Simulation summary

Calculations on Ru(10-15) with adsorbed C6H6 with detailed balance with unit sticking on RPBE//rev-vdW-DF2 (remark: the same calculation in rev-vdW-DF2 missed its lab check on binding energies) yield a log10 of the rate constant for desorption in s⁻¹ at 200 °C of 6.7, a log10 of the rate constant for desorption in s⁻¹ at 300 °C of 8.4 and a log10 of the rate constant for desorption in s⁻¹ at 400 °C of 9.5.
Calculations on SiH3F adsorbed on Si-terminated C54-TiSi2(111) with detailed balance with unit sticking on r²SCAN+rVV10//rev-vdW-DF2 (remark: the same calculation in rev-vdW-DF2 missed its lab check on binding energies; some starts fell apart, so it may be short-lived) yield a log10 of the rate constant for desorption in s⁻¹ at 200 °C of 10.7, a log10 of the rate constant for desorption in s⁻¹ at 300 °C of 11.5 and a log10 of the rate constant for desorption in s⁻¹ at 400 °C of 12.0.